Computed values

At the r2SCAN+rVV10 level, Si0.71Ti0.17Na0.12O1.82 glass (remark: a learned potential made the glass) shows a volumetric mass density of 2.440 g/cm^3, a Young's modulus (Y) of 66.1 GPa, an average cation coordination number of 4.27, a mean bond length of 1.781 Å and an energy of formation of -2.98 eV atom⁻¹.